crystal  space group  method  result
ZnHgCdTe3  No. 156  r²SCAN  lowest optical phonon at the zone centre (negative if imaginary) 22.10 cm⁻¹
Ag3ZnCu2Gd6  No. 107  PBEsol  volume 22.3 Å³ per atom